{"formula": "N(O) substitutional point defect at the 180° domain wall with (010) wall plane in FE orthorhombic Pca2_1 HfO2", "case": "with the tetragonal pattern kept and the polar layers in register, at -2% biaxial strain across the polar axis, charge -1, defect at (0.25, 0.75, 0.25) of the non-polar parent's cell, 3-fold O site, one defect per 52 Å² of wall, wall moving with oxygen staying in its cation tetrahedron", "xc": "LDA on r²SCAN+rVV10 geometries", "remark": "not checked against measurements; may be far too low, as this method favours a form midway through the step", "energy barrier for moving the defect-free domain wall over the same wall area [eV]": 0.064}
{"formula": "monoclinic HfO2", "case": "yttrium incorporated on the hafnium sublattice complexed with silicon incorporated on the hafnium sublattice (YHf–SiHf), charge 0, spin 1/2, about C1 symmetry, nucleus: Si with 5 O at 1.67 to 1.84 Å, part of the defect, 2.95 Å from the atom with the most spin", "xc": "PBEsol on HSE06 geometries", "remark": "a lower, rearranged state exists", "∫(ρ↑ − ρ↓) dV over the atom's Voronoi cell [electrons]": -0.002}
{"formula": "GeH(OH)2-SiH3 + ClO⁻ reaction in aqueous solution (Ge–Si bond oxidation, SiGe cluster model)", "case": "stepwise oxidative pathway, 1 M etchant, 3 added explicit waters", "xc": "PBE0-D3(BJ)/SMD//B3LYP-D4", "remark": "this method missed its lab check", "Gibbs free energy of association of the separated reactants into the reactant complex at 25 °C [kJ/mol]": 16.3, "relative Gibbs energy of TS1 (Si-O formation, 25 °C, separated reactants taken as zero) [kJ/mol]": 33.8, "G(intermediate) − G(separated reactants) with the bond still intact at 25 °C [kJ/mol]": 21.6, "Gibbs energy of the second transition state relative to the separated reactants (Ge-O forms, Ge-Si breaks and O-Cl breaks, 25 °C) [kJ/mol]": 38.5, "product-complex free energy at 25 °C, referenced to the free reactants [kJ/mol]": -406.2}
{"formula": "amorphous SiO2 with 1.4 × 10¹⁴ free OH groups/cm²", "case": "etch step (*O)SiF3 + HF(g) + HF(g) → *OH + HF(g) + SiF4(g) (HF breaking the last Si-O back bond, with a second HF as the proton's relay; once the site has reacted with 2 HF), surface Si with pre-reaction bonds to F of 1.56, 1.57 and 1.58 Å and to O of 1.59 Å, of which the 1.59 Å one breaks, lateral cell area 1.45 nm²", "xc": "transition-state theory on rev-vdW-DF2//r²SCAN+rVV10", "remark": "r2SCAN+rVV10 missed its lab check on barriers; a higher saddle may lie on the way; one patch of a glass that a learned potential made; one site of one small amorphous model; the products lie above the transition state; the surface is metastable, as it has a lower form", "log₁₀ of the surface reaction rate constant k (s⁻¹) from the adsorbed state at 25 °C": -3.4, "log₁₀ of the surface reaction rate constant k (s⁻¹) from the adsorbed state at 250 °C": 3.0, "log₁₀ of the surface reaction rate constant k (s⁻¹) from the adsorbed state at 600 °C": 6.3}
{"formula": "BN", "sg": "F-43m, #216", "case": "vacancy on the nitrogen sublattice complexed with magnesium incorporated on the boron sublattice (VN–MgB), defect charge +1, electron spin 1/2, point symmetry close to C_3v", "xc": "DD-PBE0 on HSE06 geometries", "total boron spin population [electrons]": 0.59, "total magnesium spin population [electrons]": 0.16, "total nitrogen spin population [electrons]": 0.24}
{"formula": "gaseous Sb4", "case": "name: tetraantimony", "xc": "binary-encounter-Bethe (BEB) theory on G0W0 levels//ωB97X-D3(BJ)", "remark": "this method missed its lab check", "maximum total ionisation cross section by electron impact [Å²]": 22.6}
{"formula": "amorphous In-Ga-Zn-O (In:Ga:Zn = 10:1:1)", "case": "O atom (neighbours In at 2.05 Å (which has 5 O), In at 2.07 Å (6 O), In at 2.12 Å (5 O)), pristine structure from quench run 5", "xc": "DFT (r2SCAN)", "remark": "not checked against measurements; a learned potential made the glass", "initial-state O 1s core-level binding energy shift relative to the O average in the defect-free film [eV]": 0.09}
{"formula": "amorphous Zr41Si11N48 with one added Bi atom", "case": "inserted into the largest voids, then relaxed, average over sites", "xc": "DFT (r2SCAN)", "remark": "not checked against measurements; a learned potential made the glass", "incorporation energy with respect to bulk Bi [eV]": 1.53}
{"formula": "the gas-phase protolysis Ta((CH3)3CN)(N(CH3)2)3 + (CH3)3CNH2 → Ta((CH3)3CNH)((CH3)3CN)(N(CH3)2)2 + HN(CH3)2", "xc": "transition-state theory with Eckart tunneling on PBE0-D3(BJ)//ωB97X-D3(BJ)", "remark": "the same calculation in ωB97M-V missed its lab check on rates", "log₁₀ of the second-order rate constant (cm³ molecule⁻¹ s⁻¹) in the infinite-pressure limit at 100 °C": -17.5, "log₁₀ of the second-order rate constant (cm³ molecule⁻¹ s⁻¹) in the infinite-pressure limit at 200 °C": -17.3, "log₁₀ of the second-order rate constant (cm³ molecule⁻¹ s⁻¹) in the infinite-pressure limit at 300 °C": -17.1, "log₁₀ of the second-order rate constant (cm³ molecule⁻¹ s⁻¹) in the infinite-pressure limit at 400 °C": -16.9}
{"formula": "zincblende SiC", "case": "vacancy on the silicon sublattice complexed with a carbon-on-silicon antisite defect (VSi–CSi), 3C polytype, charge -1, Cs symmetry, local vibrational mode: the highest of 3, mostly of atoms other than the defect's C, in a phonon gap", "xc": "DFT (r2SCAN)", "remark": "its lab check passed, but had no case like this", "ω_harm [cm^-1]": 699, "ω_harm (¹²C → ¹³C at the defect's C) [cm^-1]": 698}
{"formula": "elementary step cyclo[CCH2CH2CHCCH2CHCH]* → cyclo[CCH2CHCHCCH2CHCH]* + H* on the Rh(100) surface", "xc": "rev-vdW-DF2", "remark": "this method missed its lab check", "activation energy from the adsorbed reactant [eV]": 0.37}
{"formula": "ligand-exchange pathway from PtF6 + Ga(CH3)3 to Pt(CH3)F5 + Ga(CH3)2F in the gas phase", "xc": "transition-state theory with Eckart tunneling on ωB97M-V//ωB97X-D3(BJ)", "remark": "not checked against measurements; in ωB97M-V at 300 °C it's limited by collisions, so only an upper bound; a far lower saddle may exist; overstated, as the saddle lies below the reactants; strong spin-orbit coupling is left out", "log10(k∞/k_coll) at 100 °C": 0.0, "log10(k∞/k_coll) at 200 °C": 0.0, "log10(k∞/k_coll) at 300 °C": 0.0, "log10(k∞/k_coll) at 400 °C": 0.0}